Computed values

Ba2MgIn3 (space group Cm), +1.5% biaxial strain parallel to (001); r2SCAN meta-GGA; mean atomic volume 33.8 Å^3/atom
Be3Zn3S5Se (space group P3m1), -1% biaxial strain parallel to (0001); B1WC; calculated band gap 2.91 eV
Ga3P2As (space group P3m1), -2.25% biaxial strain parallel to (0001); PBE0@PBE; calculated Eg (direct) 2.950 eV
lithium hexafluorotantalate (space group Fm-3m); HSE06 hybrid DFT; mean atomic volume 15.2 Å^3/atom
Rb2NaAlCl6 (space group Fm-3m); evGW0@r²SCAN; calculated Eg (direct) 7.737 eV; median optical excitation energy 13.79 eV
B4NAs2Bi (space group I-4); HSE06 hybrid DFT; calculated band gap 1.16 eV
palladium silicide (space group P4/nmm); MACE-MPA-0 (machine-learned potential); Voigt–Reuss–Hill shear modulus 33.29 GPa; Young's modulus (Voigt–Reuss–Hill average) 93.60 GPa; structural energy difference relative to the P-62m form 73.07 meV per atom; ν_VRH 0.406; polycrystalline longitudinal elastic wave velocity vl 4.851 km s⁻¹; polycrystalline shear wave velocity 1.929 km s⁻¹
Pt2AuZn3 (space group P4/mmm), at 1.5 GPa; r2SCAN meta-GGA; lattice parameter a 2.847 Å; unit-cell parameter c 10.77 Å; density 14.89 g/cm^3; average nearest-neighbor distance 2.668 Å; distance from gold to the closest atom in its first coordination shell 2.794 Å; first-shell Au bond distance (max.) 2.847 Å